DFT results

Calculations on the Vac_Sn^0 defect in Ag2InSn [P4/mmm, #123] (32-atom supercell) with GGA-PBEsol yield a mean outward shift of the defect site's first shell of neighbours of -0.118 Å and a largest shift of a host atom of 0.303 Å.